Simulation summary

AlB2-type tantalum diboride (No. 191), -1% uniaxial strain along [11-20]
functional: rMS-RPBEl
DOS within ~0.2 eV of EF: 0.339 states/eV per atom
Fermi-surface average of vF: 8.819 10⁵ m/s
strain energy Es: 1.506 meV atom⁻¹
uniaxial tensile stress (negative in compression): -5.462 GPa

In4LaCa (No. 44), -3% uniaxial strain along [100]
functional: LDA
DOS within ~0.2 eV of EF: 0.558 states/eV per atom

InAu2Pd (No. 123)
functional: r²SCAN
DOS within ~0.2 eV of EF: 0.400 states/eV per atom
Fermi-surface average of vF: 7.557 10⁵ m/s
G_Hill: 27.11 GPa
Young's modulus (Voigt–Reuss–Hill average): 76.51 GPa
C11: 167.6 GPa
C12: 126.8 GPa

Ti3NbMoSi3 (P4mm)
functional: optB86b-vdW
DOS within ~0.2 eV of EF: 0.814 states/eV per atom